Calculated properties

Q: What does HSE06+D3(BJ) give for a neutral Te vacancy (site 2 of 5) in Hf<sub>2</sub>Pt<sub>3</sub>Se<sub>5</sub>Te<sub>5</sub> (P1) (30 atoms per supercell)?
A: The DOS within ~0.4 eV of E<sub>F</sub> is 0.072 states/eV per atom.

Q: What does r2SCAN give for a neutral Ti vacancy in Zr<sub>2</sub>TiMoC<sub>4</sub> (C2/m) (32 atoms per supercell)?
A: The DOS within ~0.4 eV of E<sub>F</sub> is 0.240 states/eV per atom.

Q: What does r2SCAN give for a neutral Au vacancy (12-fold site) in CaAu<sub>10</sub>Cu<sub>2</sub> (P-1) (26 atoms per supercell)?
A: The DOS within ~0.4 eV of E<sub>F</sub> is 0.270 states/eV per atom.

Task: estimate the HSE06 result for Cl at the O position in Sr<sub>3</sub>AlO (Pm-3m) (1 in every 8 substituted).
Answer: DOS within ~0.4 eV of E<sub>F</sub> 0.514 states/eV per atom

Task: estimate the r2SCAN result for Mo at the Hf position (site 3 of 4) in Hf<sub>7</sub>C<sub>2</sub>N<sub>5</sub> (I4/mmm) (doped with 7.14% molybdenum).
Answer: DOS within ~0.4 eV of E<sub>F</sub> 0.274 states/eV per atom

Task: estimate the HSE12s result for a neutral As interstitial in Ba2GaAsP (Pmmn) (30-atom cell).
Answer: DOS within ~0.4 eV of E<sub>F</sub> 0.269 states/eV per atom

Q: What does PBEsol give for Ba<sub>4</sub>CuAu<sub>2</sub>Zn (Cm)?
A: The DOS within ~0.4 eV of E<sub>F</sub> is 0.751 states/eV per atom and the enthalpy of mixing ΔH<sub>mix</sub> from the Pmm2 end members Ba<sub>4</sub>Au<sub>3</sub>Zn and Ba<sub>4</sub>Cu<sub>3</sub>Zn is 0.052 meV/atom.

Q: What does PBEsol+SOC give for Gd substituting for In in rock-salt InSe (Fm-3m) (1 in 16)?
A: The DOS within ~0.4 eV of E<sub>F</sub> is 0.502 states/eV per atom, the net spin magnetization integrated over the cell is 6.925 μB, the largest local spin magnetic moment μ<sub>spin</sub> is 6.676 μB and the magnitude of the largest atomic orbital magnetic moment is 0.144 μB.

Task: estimate the HSE06 result for a neutral Al vacancy (6-fold site) in Ir2Cu3Al3 (P3m1) (32-atom cell).
Answer: DOS within ~0.4 eV of E<sub>F</sub> 0.270 states/eV per atom

Q: What does PBEsol give for neutral antisite B on the Fe sublattice in tetragonal Fe<sub>2</sub>B (24 atoms per supercell)?
A: The DOS within ~0.4 eV of E<sub>F</sub> is 0.872 states/eV per atom, the spin polarization near E<sub>F</sub> is -10.01 %, the net spin magnetization integrated over the cell is 23.63 μB and the largest local spin magnetic moment μ<sub>spin</sub> is 1.780 μB.

Q: What does r2SCAN give for Si at the C position in Ti<sub>3</sub>TaC (C2/m) (1 in every 6 substituted)?
A: The DOS within ~0.4 eV of E<sub>F</sub> is 0.943 states/eV per atom.

Q: What does r²SCAN+rVV10 give for Ni at the Zn position in Hf<sub>3</sub>Pd<sub>3</sub>Zn<sub>2</sub> (P6<sub>3</sub>/mcm) (1 in every 8 substituted) (remark: doubtful: the average over energy may be far from the value at the Fermi level itself, and can even change the other way)?
A: The DOS within ~0.4 eV of E<sub>F</sub> is 0.637 states/eV per atom.